Compound  Space group  Method  Result
delafossite AlCuO2  No. 166  an optimally tuned hybrid (PBE-based, with a spin-orbit correction)  theoretical optimally tuned hybrid-functional separation between the lowest direct gap and the fundamental gap 0.48 eV
CaSiO3  No. 63  r2SCAN  ε_inf 2.71; frequency of the lowest-lying optical mode 81 cm-1; maximum zone-center phonon frequency with LO-TO splitting 1175 cm-1; inverse effective dielectric constant (1/ε∞ − 1/ε_0) 0.253